Simulation summary

With WC, we obtain for titanium orthosilicate in Cmmm (remark: doubtful: it includes the strain energy of another functional's geometry) a formation enthalpy of -2.90 eV/atom.

With PET-OMat-S (machine-learned potential), we obtain for spinel MnIn2O4 ((001) in-plane biaxial strain of +1.5%, no out-of-plane cell relaxation) a strain-induced change in total energy of 5.169 meV per atom and a mean in-plane stress σ∥ (positive = tensile) of 3.893 GPa.